Computed values

## LiCm5S8 in I-4
r2SCAN shifted to the HSE06 gap results
refractive index at long wavelengths: 2.73
electronic permittivity: 7.43
refractive index at 589 nm: 2.93
birefringence at long wavelengths: 0.025
birefringence at 589 nm: 0.025
onset of direct absorption at 1 per μm: 2.80 eV

## intermetallic ScCoSn3 in Cmmm
r2SCAN results
field gradient Vzz (Sc): 1.34 ×10²¹ V/m²
field gradient's asymmetry (Sc): 0.40
quadrupole coupling size (Sc): 7.12 MHz
highest NQR line (Sc): 1.50 MHz
field gradient Vzz (Co): -2.05 ×10²¹ V/m²
field gradient's asymmetry (Co): 0.11

## iron germanide (Fe5Ge) in Cmmm
r2SCAN results
density: 8.05 g/cm³

## PTe5Y5 in C2/m
r2SCAN+rVV10 results
formation energy: -1.71 eV/atom

## strontium calcium telluride (SrCaTe2) in P6_3/mmc
r2SCAN+rVV10 results
electron effective mass: 0.44 m_e

## LaRhCuGa2 in I-4m2
r2SCAN results
unscreened plasma energy of free electrons: 4.39 eV
least unscreened plasma energy over polarisations: 4.30 eV
lowest plasmon: 13.14 eV
plasmonic quality −ε1/ε2 at 633 nm: 0.41
sunlight absorbed by an opaque piece: 37 %
daylight through a 10 nm film: 39 %

## ClLuO3Ra2 in P4/nmm
r2SCAN results
formation energy: -3.18 eV/atom

## silver manganese bromide (Ag3MnBr8) in C2/m
HSE06 results
sizes of the largest moments within atomic spheres (Mn): 4.53 μB
sizes of the largest moments within atomic spheres (Ag): 0.31 μB
sizes of the largest moments within atomic spheres (Br): 0.26 μB